Computed values

monoclinic ZrO2 (space group P21/c), Pd on Zr's site, charge +1, spin 1/2, about C1 symmetry, nucleus: Zr with 7 O at 2.05 to 2.36 Å, 2.36 Å from the atom with the most spin by PBEsol on HSE06 geometries (remark: hardly checked against measurements for such a metal; a lower, rearranged state exists; the isotropic part is numerically unsure by about 3 MHz; the isotropic part lacks core polarization) -> isotropic hyperfine parameter a for zirconium-91 6.18 MHz